Computed values

Formula, Case, Method, Remark, Enthalpy at 298 K relative to the separated reactants [kJ/mol]
the reactant complex of the gas-phase ligand exchange MoCl5 + SiH(CH3)3 → MoHCl4 + SiCl(CH3)3, doublet, PW6B95-D3(BJ)//ωB97X-D3(BJ), not checked against measurements, -45.8